DFT results

When the Ga–C complex (Ga_{Si}–C_{O}) in alpha-quartz silica (P3₂21) is calculated with HSE06 (remark: C_O–Ga_Si(-3) may not be converged; C_O–Ga_Si can rearrange into a lower defect), the spin magnetic moment in the -3 charge state is 0 μ_B.